Relaxed structures from a DFT study of the step O-H* + O-MoO2Cl* → (O)2MoO2* + HCl (earlier: MoO2Cl2 binds at O-H and loses Cl as HCl) on hydroxylated monoclinic HfO2(-111), with 2.3 terminal OH and 2.3 bridging OH per nm²

They can include metastable forms, forms that only their symmetry keeps from distorting, and reference structures, such as a clean host or a free molecule. Many lattices were held, and may come from another functional. Learned potentials proposed many of the starting structures, and made any amorphous part.

A slab (10 H, 36 Hf, 1 Mo and 80 O atoms), relaxed in r2SCAN+rVV10 with the first 45 atoms held:
127
Lattice="11.8704 0 0 -4.9449 11.0328 0 0 0 23" pbc="T T F"
H 5.751 0.775 4.754
H 0.148 4.439 4.75
H 6.411 8.122 4.751
O 6.536 0.742 5.306
O 0.933 4.409 5.303
O 7.196 8.091 5.304
H 7.313 2.317 5.539
H 1.708 5.995 5.537
H -3.897 9.674 5.537
O 7.827 3.063 5.944
O 2.221 6.74 5.943
O -3.384 10.418 5.944
O 10.59 0.437 6.467
O 4.985 4.115 6.467
O -0.62 7.793 6.467
O 4.18 0.523 6.641
O -1.425 4.201 6.641
O 4.84 7.878 6.641
Hf 9.5 2.307 7.013
Hf 3.895 5.984 7.013
Hf -1.71 9.662 7.013
O 1.743 1.992 7.059
O 8.008 5.67 7.058
O 2.403 9.348 7.057
Hf 6.26 0.164 7.235
Hf 3.756 2.563 7.218
Hf 0.655 3.841 7.234
Hf -1.849 6.241 7.217
Hf 6.92 7.519 7.234
Hf 4.416 9.918 7.217
O 8.253 0.694 7.278
O 2.648 4.372 7.278
O -2.957 8.05 7.277
Hf 0.508 0.409 7.537
Hf 6.774 4.087 7.537
Hf 1.168 7.764 7.537
O 5.817 2.116 7.938
O 0.213 5.793 7.937
O 6.478 9.47 7.937
O -0.556 2.245 8.128
O 5.71 5.923 8.128
O 0.104 9.6 8.128
O 8.502 3.201 8.478
O 2.897 6.879 8.478
O -2.708 10.556 8.478
O 3.704 2.768 9.187
O -1.91 6.456 9.185
O 4.375 10.12 9.178
O 1.007 3.827 9.535
O 7.283 7.522 9.534
O 6.612 0.176 9.551
O 0.202 0.289 9.69
O 6.463 3.966 9.687
O 0.863 7.657 9.702
Hf 5.478 1.987 10.032
Hf 6.165 9.319 10.036
Hf -0.119 5.68 10.058
O 4.216 0.417 10.332
Hf -0.274 2.275 10.281
O -1.377 4.088 10.33
Hf 5.998 5.965 10.273
O 4.879 7.766 10.328
O 9.607 1.692 10.436
O 4.017 5.34 10.428
Hf 0.386 9.647 10.351
Hf 8.529 3.551 10.495
Hf 2.908 7.158 10.509
O -1.578 9.043 10.474
Hf -2.685 10.854 10.504
Hf 8.38 0.095 10.701
Hf 2.743 3.789 10.732
Hf -2.824 7.435 10.776
O 1.747 1.805 11.081
O 7.999 5.503 11.068
O 2.444 9.148 11.066
O 7.234 1.977 11.288
O 1.618 5.614 11.264
O -3.96 9.295 11.274
O 4.536 2.938 11.63
O -1.077 6.642 11.611
O 5.21 10.335 11.585
O -0.329 2.484 12.332
O 5.935 6.239 12.292
O 0.451 10.016 12.368
O 8.848 3.598 12.639
O 3.185 7.19 12.666
O -2.414 10.954 12.685
O 2.374 3.656 12.81
O 3.109 11.019 12.792
O -3.181 7.282 12.908
Hf 1.477 1.694 13.238
Hf 2.155 9.025 13.208
Hf 7.595 1.977 13.331
Hf 7.584 5.454 13.316
Hf -3.643 9.34 13.448
Hf 1.953 5.59 13.534
O 6.257 8.774 13.494
Hf 4.481 3.241 13.588
O -0.119 5.05 13.566
Hf 5.131 10.544 13.554
O 0.193 0.124 13.706
O 6.507 3.747 13.685
Hf -1.087 6.92 13.675
O 0.892 7.439 13.681
O 5.706 1.44 13.836
Hf -1.27 3.379 13.813
Hf 5.041 7.134 13.851
O -1.558 8.957 13.876
Hf -0.595 10.885 13.98
O 4 5.217 14.133
O 9.456 1.594 14.243
O 3.265 1.726 14.293
O 3.931 9.014 14.318
O 9.358 5.127 14.587
O 6.597 6.331 14.765
O 1.231 10.005 14.79
O 0.41 2.671 14.852
H 0.911 3.439 15.253
O 1.662 4.976 15.452
H -2.462 5.534 15.469
O -3.662 9.122 15.513
H 1.24 9.759 15.718
O -1.37 7.217 15.769
H 2.436 4.931 16.021
O -1.059 10.396 15.956
Mo -2.025 8.869 16.236
O -2.232 8.789 17.905

A slab (10 H, 36 Hf, 1 Mo and 80 O atoms), relaxed in rev-vdW-DF2 with the first 45 atoms held:
127
Lattice="11.8704 0 0 -4.9449 11.0328 0 0 0 23" pbc="T T F"
H 5.751 0.775 4.754
H 0.148 4.439 4.75
H 6.411 8.122 4.751
O 6.536 0.742 5.306
O 0.933 4.409 5.303
O 7.196 8.091 5.304
H 7.313 2.317 5.539
H 1.708 5.995 5.537
H -3.897 9.674 5.537
O 7.827 3.063 5.944
O 2.221 6.74 5.943
O -3.384 10.418 5.944
O 10.59 0.437 6.467
O 4.985 4.115 6.467
O -0.62 7.793 6.467
O 4.18 0.523 6.641
O -1.425 4.201 6.641
O 4.84 7.878 6.641
Hf 9.5 2.307 7.013
Hf 3.895 5.984 7.013
Hf -1.71 9.662 7.013
O 1.743 1.992 7.059
O 8.008 5.67 7.058
O 2.403 9.348 7.057
Hf 6.26 0.164 7.235
Hf 3.756 2.563 7.218
Hf 0.655 3.841 7.234
Hf -1.849 6.241 7.217
Hf 6.92 7.519 7.234
Hf 4.416 9.918 7.217
O 8.253 0.694 7.278
O 2.648 4.372 7.278
O -2.957 8.05 7.277
Hf 0.508 0.409 7.537
Hf 6.774 4.087 7.537
Hf 1.168 7.764 7.537
O 5.817 2.116 7.938
O 0.213 5.793 7.937
O 6.478 9.47 7.937
O -0.556 2.245 8.128
O 5.71 5.923 8.128
O 0.104 9.6 8.128
O 8.502 3.201 8.478
O 2.897 6.879 8.478
O -2.708 10.556 8.478
O 3.698 2.765 9.201
O -1.914 6.457 9.199
O 4.37 10.117 9.192
O 1.011 3.827 9.549
O 7.288 7.523 9.548
O 6.615 0.177 9.566
O 0.201 0.285 9.706
O 6.463 3.961 9.703
O 0.863 7.653 9.718
Hf 5.477 1.986 10.047
Hf -0.119 5.679 10.073
Hf 6.165 9.317 10.05
Hf -0.272 2.275 10.304
O -1.381 4.086 10.349
Hf 6 5.965 10.296
O 4.212 0.415 10.354
O 4.017 5.334 10.443
O 4.875 7.764 10.351
Hf 0.389 9.647 10.38
O 9.606 1.686 10.451
Hf 8.522 3.543 10.513
Hf 2.901 7.151 10.528
O -1.578 9.037 10.493
Hf -2.692 10.847 10.522
Hf 8.379 0.088 10.732
Hf 2.741 3.783 10.765
Hf -2.824 7.429 10.808
O 1.744 1.802 11.112
O 7.997 5.499 11.098
O 2.443 9.143 11.097
O 7.229 1.968 11.324
O 1.613 5.606 11.301
O -3.964 9.288 11.31
O -1.072 6.635 11.647
O 5.214 10.33 11.619
O 4.539 2.93 11.667
O 5.926 6.226 12.331
O -0.338 2.476 12.368
O 0.444 10.01 12.409
O 8.849 3.593 12.674
O 3.184 7.182 12.701
O -2.409 10.949 12.721
O 3.107 11.007 12.834
O 2.374 3.648 12.855
O -3.18 7.272 12.952
Hf 1.474 1.686 13.282
Hf 2.152 9.016 13.254
Hf 7.596 1.969 13.377
Hf 7.583 5.444 13.362
O 6.256 8.76 13.532
Hf -3.641 9.334 13.498
Hf 4.477 3.228 13.637
O -0.118 5.039 13.616
Hf 1.951 5.583 13.592
Hf 5.127 10.531 13.601
O 6.503 3.738 13.744
Hf -1.096 6.907 13.726
O 0.888 7.433 13.743
O 0.191 0.117 13.762
O 5.704 1.43 13.892
Hf -1.273 3.363 13.872
Hf 5.037 7.122 13.907
O -1.558 8.948 13.934
Hf -0.599 10.874 14.046
O 3.997 5.208 14.2
O 9.448 1.582 14.307
O 3.257 1.714 14.362
O 3.927 9.001 14.384
O 9.354 5.11 14.651
O 6.601 6.322 14.824
O 0.412 2.66 14.914
O 1.237 9.999 14.852
H 0.917 3.439 15.322
O 1.654 4.962 15.521
H -2.459 5.523 15.543
O -3.678 9.113 15.573
O -1.381 7.196 15.838
H 1.244 9.736 15.786
O -1.056 10.379 16.037
H 2.434 4.92 16.099
Mo -2.04 8.853 16.314
O -2.265 8.77 17.993

A slab (10 H, 36 Hf, 1 Mo and 80 O atoms), relaxed in PBEsol with the first 45 atoms held:
127
Lattice="11.8704 0 0 -4.9449 11.0328 0 0 0 23" pbc="T T F"
H 5.751 0.775 4.754
H 0.148 4.439 4.75
H 6.411 8.122 4.751
O 6.536 0.742 5.306
O 0.933 4.409 5.303
O 7.196 8.091 5.304
H 7.313 2.317 5.539
H 1.708 5.995 5.537
H -3.897 9.674 5.537
O 7.827 3.063 5.944
O 2.221 6.74 5.943
O -3.384 10.418 5.944
O 10.59 0.437 6.467
O 4.985 4.115 6.467
O -0.62 7.793 6.467
O 4.18 0.523 6.641
O -1.425 4.201 6.641
O 4.84 7.878 6.641
Hf 9.5 2.307 7.013
Hf 3.895 5.984 7.013
Hf -1.71 9.662 7.013
O 1.743 1.992 7.059
O 8.008 5.67 7.058
O 2.403 9.348 7.057
Hf 6.26 0.164 7.235
Hf 3.756 2.563 7.218
Hf 0.655 3.841 7.234
Hf -1.849 6.241 7.217
Hf 6.92 7.519 7.234
Hf 4.416 9.918 7.217
O 8.253 0.694 7.278
O 2.648 4.372 7.278
O -2.957 8.05 7.277
Hf 0.508 0.409 7.537
Hf 6.774 4.087 7.537
Hf 1.168 7.764 7.537
O 5.817 2.116 7.938
O 0.213 5.793 7.937
O 6.478 9.47 7.937
O -0.556 2.245 8.128
O 5.71 5.923 8.128
O 0.104 9.6 8.128
O 8.502 3.201 8.478
O 2.897 6.879 8.478
O -2.708 10.556 8.478
O 3.705 2.769 9.187
O -1.908 6.462 9.185
O 4.376 10.125 9.179
O 1.008 3.832 9.535
O 7.284 7.525 9.534
O 6.612 0.178 9.554
O 0.204 0.289 9.689
O 6.467 3.967 9.686
O 0.867 7.658 9.701
Hf 5.478 1.983 10.028
Hf 6.163 9.316 10.031
Hf -0.121 5.677 10.051
O 4.213 0.416 10.33
Hf -0.27 2.279 10.281
O -1.381 4.089 10.32
Hf 6.003 5.969 10.273
O 4.875 7.766 10.318
O 9.611 1.694 10.446
O 4.02 5.343 10.436
Hf 0.39 9.652 10.356
Hf 8.525 3.551 10.498
Hf 2.904 7.159 10.511
O -1.576 9.045 10.483
Hf -2.691 10.854 10.507
Hf 8.382 0.1 10.707
Hf 2.746 3.793 10.735
Hf -2.825 7.442 10.782
O 1.744 1.806 11.083
O 7.997 5.506 11.073
O 2.441 9.15 11.071
O 7.235 1.974 11.288
O 1.618 5.613 11.27
O -3.962 9.295 11.276
O 4.538 2.936 11.625
O -1.077 6.638 11.609
O 5.207 10.325 11.585
O -0.325 2.505 12.328
O 5.941 6.26 12.292
O 0.45 10.02 12.373
O 8.846 3.601 12.642
O 3.183 7.191 12.667
O -2.412 10.954 12.69
O 2.385 3.657 12.806
O 3.111 11.022 12.795
O -3.177 7.293 12.907
Hf 1.474 1.701 13.241
Hf 2.156 9.024 13.212
Hf 7.603 1.984 13.33
Hf 7.589 5.455 13.318
Hf 1.958 5.591 13.528
O 6.264 8.782 13.52
Hf -3.637 9.35 13.454
Hf 4.482 3.239 13.582
O -0.107 5.059 13.577
Hf 5.129 10.544 13.552
O 0.191 0.132 13.699
O 6.504 3.753 13.677
Hf -1.087 6.918 13.667
O 0.897 7.438 13.702
O 5.711 1.451 13.849
Hf -1.261 3.381 13.825
Hf 5.044 7.135 13.853
O -1.552 8.958 13.891
Hf -0.59 10.89 13.988
O 3.998 5.22 14.142
O 9.46 1.597 14.241
O 3.269 1.724 14.293
O 3.932 9.015 14.315
O 9.368 5.137 14.576
O 0.423 2.69 14.842
O 6.593 6.325 14.767
O 1.238 10.016 14.788
H 0.945 3.504 15.221
O 1.666 4.887 15.433
H -2.397 5.604 15.443
O -3.658 9.154 15.52
H 1.218 9.768 15.725
O -1.412 7.188 15.763
H 2.467 4.813 15.978
O -1.027 10.38 15.966
Mo -2.02 8.864 16.224
O -2.224 8.782 17.898
